[PBEsol] CuAlTi2O6 (space group R3): single-crystal elastic constant C33 = 303.9 GPa, single-crystal elastic constant C44 = 72.50 GPa, Poisson's ratio (Voigt–Reuss–Hill average) = 0.328, v_L (polycrystal) = 8.098 km/s, polycrystalline shear wave velocity = 4.099 km/s, Debye temperature (elastic) = 641.4 K
[PET-MAD-S 1.6 (machine-learned potential)] YScN2 (space group P4/mmm) (remark: without LO-TO splitting): ω_max(Γ) = 515 cm⁻¹
[PET-OMat-S (machine-learned potential)] InBP2 (space group P-4m2): softest optical mode frequency at q = 0 (negative if unstable) = 112.5 cm⁻¹
[PBE] GeSi2O6 (space group C2), +2.4% uniaxial strain along [100]: maximum first-shell Si–neighbour separation r_max = 1.637 Å, mean transverse normal strain = -0.444 %
[PBE0@PBE] YLuO3 (space group P3m1), -3% isotropic strain within the (0001) plane: computed smallest direct gap = 6.791 eV
[r2SCAN+D3(BJ)-ATM] K2S3 (space group Cmc2_1), -3% isotropic strain within the (001) plane: softest optical mode frequency at q = 0 (negative if unstable) = 62.47 cm⁻¹
[LDA] LiHgH2 (space group P4/mmm), under 10 GPa pressure: DOS within ~0.2 eV of E_F = 0.123 states/eV per atom
[PBEsol] CeB6 (space group Pm-3m): softest optical mode frequency at q = 0 (negative if unstable) = 177.3 cm⁻¹
[PBEsol] TiCoCu2Al2 (space group Amm2): DOS within ~0.2 eV of E_F = 0.541 states/eV per atom
[HSE06] ScTeCl, sheet: computed bandgap energy = 3.0 eV
[PBE+D3] Bi4O3S3 (space group C2): hole effective mass (harmonic mean over directions) = 0.470 m0
[LDA] Br2Cl3F3 (space group Cm), +1.5% isotropic strain within the (001) plane (remark: doubtful: it relaxed to a cell whose proportions differ from the given one's by over 8%): hole effective mass (harmonic mean over directions) = 1.899 m0, strain-induced change in total energy = 0.495 meV/atom, mean in-plane normal stress in the tension-positive convention = 0.238 GPa